Computed values

HISS run on O vacancy near the interface of amorphous Al2O3 on bixbyite In2O3(001), 0.0 Å into the amorphous Al2O3 from interface 2 (remark: one site in one model; shallow levels aren't counted; the defect moves or rebonds away from this site; includes a wider rearrangement of the stack; a lower structure may be missing) finished: energetically favored charge state for a Fermi energy at the top of the bixbyite In2O3 valence band = 2 e, most stable charge state for EF at the bixbyite In2O3 CBM = 0.00 e